MS0 predicts that D019 Ti₃Sn (#194) has a DOS within ~0.4 eV of E_F of 1.098 states/eV per atom. DFT-LDA gives ordered In₃Te₀.₅Se₁.₅S₂ (#1) a DOS within ~0.4 eV of E_F of 0.209 states/eV per atom. r²SCAN+rVV10+SOC predicts that MoReS3Se (Cm) (remark: doubtful: the average over energy may be far from the value at the Fermi level itself, and can even change the other way) has a DOS within ~0.4 eV of E_F of 0.415 states/eV per atom. HSE06 hybrid DFT gives a neutral interstitial F atom (Fᵢ) in Ge₁₅C (#1) (32-site supercell) a DOS within ~0.4 eV of E_F of 0.124 states/eV per atom. r2SCAN meta-GGA predicts that Pb replacing Ag (Pb(Ag)) in Pt₂AuAg₃ (#164) (site fraction 1/18) has a DOS within ~0.4 eV of E_F of 0.390 states/eV per atom. r2SCAN meta-GGA gives ZrVSe4 (P21) a DOS within ~0.4 eV of E_F of 0.285 states/eV per atom, a spin polarisation near the Fermi level of 62.38 % and a highest spin moment of any atom of 1.497 μB. v2-sregTM gives ZrGaAl₂ (#139) a DOS within ~0.4 eV of E_F of 0.327 states/eV per atom. HSE06 hybrid DFT gives Y₃GaN (#221) a DOS within ~0.4 eV of E_F of 0.350 states/eV per atom. HSE06 hybrid DFT predicts that Au₇CdInGa₂ (#5) has a DOS within ~0.4 eV of E_F of 0.257 states/eV per atom. r2SCAN meta-GGA gives Ru replacing Al (Ru(Al)) in D0c Pt₃Al (site fraction 1/8) a DOS within ~0.4 eV of E_F of 0.598 states/eV per atom, a spin polarisation near the Fermi level of 7.67 %, a net spin magnetic moment per cell of 4.482 μB and a highest spin moment of any atom of 2.379 μB. r2SCAN meta-GGA predicts that a neutral As-site vacancy (V(As)) (site 2 of 3) in La₂RuPt₃As₄ (#115) (30-site supercell) has a DOS within ~0.4 eV of E_F of 0.573 states/eV per atom. HSE03 predicts that NiAgCu₂Al₆ (#8) has a DOS within ~0.4 eV of E_F of 0.214 states/eV per atom. DFT (PBEsol) gives a neutral Ti-site vacancy (V(Ti)) (next to 2 C and 4 N) in ordered Hf₀.₅Ti₁.₅CN (#123) (32-site supercell) a DOS within ~0.4 eV of E_F of 0.252 states/eV per atom. HSE03 predicts that neutral antisite Ge on the Au sublattice (Ge(Au)) (next to 6 Sb) in Au₄GeSb₃ (#221) (32-site supercell) (remark: doubtful) has a DOS within ~0.4 eV of E_F of 0.429 states/eV per atom. DFT-LDA gives Au replacing Pt (Au(Pt)) (site 3 of 4) in MnFe₄Pt₄Ni (#99) (dopant: Au, 25%) (remark: not the ground state) a DOS within ~0.4 eV of E_F of 1.064 states/eV per atom, a spin polarisation near the Fermi level of -23.27 %, a net spin magnetic moment per cell of 15.31 μB and a highest spin moment of any atom of 2.855 μB. MS-PBEl predicts that MoPt₆Pd (#123) has a DOS within ~0.4 eV of E_F of 0.944 states/eV per atom. HSE12s predicts that Pd₂Te₃ (#166) has a DOS within ~0.4 eV of E_F of 0.473 states/eV per atom. r2SCAN meta-GGA predicts that TaNb₂Fe₈Al (#156) has a DOS within ~0.4 eV of E_F of 0.763 states/eV per atom, a spin polarisation near the Fermi level of 19.79 % and a highest spin moment of any atom of 2.497 μB. LDA (VWN) gives CaZrN₂ (#74) a DOS within ~0.4 eV of E_F of 0.138 states/eV per atom. r2SCAN meta-GGA gives Sb replacing Pd (Sb(Pd)) in pyrite-type palladium difluoride (site fraction 1/8) a DOS within ~0.4 eV of E_F of 0.477 states/eV per atom. HISS gives Zr₃MoSi₂ (#26) a DOS within ~0.4 eV of E_F of 0.478 states/eV per atom. BEEF-vdW predicts that S replacing Se (S(Se)) in famatinite-type Cu₃AsSe₄ (site fraction 1/16) has a DOS within ~0.4 eV of E_F of 0.383 states/eV per atom. DFT-LDA gives CaMg₄Ag₂ (#136) a DOS within ~0.4 eV of E_F of 0.428 states/eV per atom. TM predicts that Fe substituting for W in WCrMn4 (F-43m) (1 in 4) (remark: doubtful) has a DOS within ~0.4 eV of E_F of 1.202 states/eV per atom, a spin polarisation near the Fermi level of -0.98 %, a net spin magnetic moment per cell of 1.596 μB and a highest spin moment of any atom of 1.899 μB.